Within DFT-r2SCAN, GdZn12 in I4/mmm is found to have a modulus of rigidity (G) of 62.8 GPa, a tensile modulus of 154 GPa, a negative ratio of transverse to axial strain of 0.23, a density of 7.93 g/cc, a modulus of hydrostatic compression of 94.1 GPa and a universal anisotropy index A^U of 0.15.